Calculated properties

Crystal  Functional  Square root of the one-axis MSD of oxygen atoms at 298 K calculated with r²SCAN+U [angstrom]  O phonon band center from r2SCAN+U [1/cm]
Mn3V2Si3O12 garnet  harmonic phonons (r2SCAN+U, with PBEsol+U's Born charges)  0.08  481